Crystal; Symmetry; System; Theory; Remark; IP [eV]
(100)-oriented Ga5P3As2 surface; Imm2; 7.8 Å film; LDA; -; 5.34
BaLaAgS3; P21/m; (010) surface, 4.2 Å film; HISS+SOC; -; 5.18
ScPS4; -; neutral S vacancy (site 4 of 4) in a sheet, 36-atom cell; BEEF-vdW; doubtful; 6.45
(010)-oriented TiSiO4 surface; Cmmm; 9.4 Å film; PBEsol; -; 7.39
(11-20)-oriented SrCa2N2 surface; P-3m1; 11.8 Å film; PBEsol+D3; -; 1.95
(010)-oriented Rb2CaSn2Se4 surface; C2/m; 4.2 Å film; BLYP; -; 4.14
(001)-oriented Pb3SeTe2 surface; P4/nmm; 18.8 Å film; SCAN+rVV10; -; 4.62
(100)-oriented Li2TlMnBr6 surface; P-1; 15.6 Å film; HSE06; doubtful: the cells may differ in a second way, such as a distortion that only some of them made, so their differences needn't come from the stated change; 7.37
Cd3S2Te; Fdd2; (010) surface, 19.2 Å film; PBEsol; -; 5.66
(11-20)-oriented HgGa4P4Se surface; R3m; 7.8 Å film; HISS+SOC; -; 6.16
(010)-oriented Bi2SSe2 surface; Pnma; 4.1 Å film; HSE06; -; 6.29
InSiS3; -; 2D form; PBEsol; -; 6.33
InGaSeTe; P3m1; sheet, 1 layer; TASK; doubtful; 5.46
Hf4Se5Te3; Pm; 2D form, 1 layer; HSE06+D3(BJ); doubtful: this k-mesh is coarse for a metal; 5.36
W2Mo3S2Se8; Cm; 2D form, 2 layers; OFR2; doubtful; 5.12
CsKC2; Pnma; (010) surface, 8.8 Å film; HSE06; -; 4.07
(001)-oriented BiInSe3 surface; Pnma; 13.5 Å film; HSE06; -; 6.01
(110)-oriented BeCd2O3 surface; Cmc2_1; 5.0 Å film; r2SCAN+D3(BJ)-ATM; -; 5.57
(010)-oriented Ga2BP3 surface; Cm; 10.9 Å film; PBEsol; -; 5.16
PdSeO3; -; neutral palladium-site vacancy (V_Pd) in a sheet, 40-atom cell; HISS; doubtful; 7.08
(100)-oriented Li4OBr2 surface; I4/mmm; 5.8 Å film; WC; -; 5.59
VPt2SSe5; Cm; 2D form, 1 layer; r2SCAN+D3(BJ); doubtful; 5.60
SrO2; Immm; (100) surface, 18.9 Å film; PBEsol+D3(BJ); -; 3.20
Bi2Sb2S3Se3; Pmc2_1; 2D form, 2 layers; PBEsol; doubtful; 5.32
(010)-oriented Sr3As2 surface; Immm; 11.9 Å film; r2SCAN; -; 3.09
(100)-oriented PbSnS2 surface; Pmmn; 4.1 Å film; WC; -; 4.81
(100)-oriented SrCaTi2O6 surface; I-42m; 10.8 Å film; LDA; -; 6.58
(110)-oriented Sr2ZnPAs surface; Cmc2_1; 16.3 Å film; HISS; -; 3.10
AuPS2; Pm; sheet, 2 layers; MS-PBEl; doubtful; 4.62
K2CaBr4; -; (100) slab, about 12 Å thick (on the ordered crystal's own axes), with I for the outermost Br; HSE06; -; 6.66
Al2PAs; Pca21; (100) surface, 6.8 Å film; r2SCAN; -; 5.93
(11-20)-oriented CsRbPtC2 surface; P3m1; 5.5 Å film; HSE06; -; 1.53